vapor-phase ligand metathesis of SiH2ClCH2CH3 with Zn(C2H5)2 giving SiH2(CH2CH3)2 and Zn(C2H5)Cl | PBE0-D3(BJ)//ωB97X-D3(BJ) (remark: not checked against measurements) | activation enthalpy ΔH‡ at 298 K for the singlet pathway from isolated reactants: 81.8 kJ/mol
elementary reaction cyclo[CH2CH2CH2CHCH]_ads → cyclo[CH2CH2CHCHCH]_ads + H_ads over Si-terminated ZrSi2(021) (axis setting c < a < b) | harmonic transition-state theory on rev-vdW-DF2 (remark: this method missed its lab check on barriers) | log10 k_fwd (s⁻¹) at 200 °C: 3.1 | log10 k_fwd (s⁻¹) at 300 °C: 4.9 | log10 k_fwd (s⁻¹) at 400 °C: 6.2 | log₁₀(k_−1/s⁻¹), reverse step, per site with θ = 1 for each reacting adsorbate, T = 300 °C: 3.9 | log10 of the reactive sticking probability at 300 °C: -2.0